Simulation summary

reaction TaH(NH2)Cp2* → Ta(NH2)Cp2* + H* on N-terminated ε-TaN(10-11)
functional: harmonic transition-state theory on rev-vdW-DF2
remark: this method missed its lab check on barriers
log10 of the backward rate constant in site⁻¹ s⁻¹ at 300 °C and unit coverages: 1.6